Calculated properties

| formula | system | functional | remark | quadrupole coupling C_Q of ¹⁷O [MHz] |
|---|---|---|---|---|
| low-density a-InGaZnO4 (ρ = 4.75 g/cm³) | O atom (bonded to 2 Ga and 1 Zn at 1.81 to 1.88 Å), no defects, quench #2 | HSE06 on r²SCAN geometries | such values missed their lab check; a learned potential made the glass | 6.44 |